Computed values

Within PET-MAD-S 1.6 (machine-learned potential), the ordered Mg1.5Zn0.5In(010) surface (P-62m) (film 19.9 angstroms in thickness) is found to have a surface formation energy of 0.64 J m⁻². Within DFT (r2SCAN), the (110) surface of WMo2 (I4/mmm) (8.9 Å film) is found to have a surface formation energy of 3.18 J m⁻². Within DFT (r2SCAN), the (10-10) surface of HfZrN2 (R-3m) (3.7 Å film) (remark: doubtful: it includes the strain energy of another functional's geometry) is found to have a surface formation energy of 2.67 J m⁻². Within DFT-PBE, the NiAs-type chromium monotelluride(11-20) surface (P63/mmc) (film 4.0 angstroms in thickness) (remark: doubtful: it includes the strain energy of another functional's geometry) is found to have a surface formation energy of 0.21 J m⁻².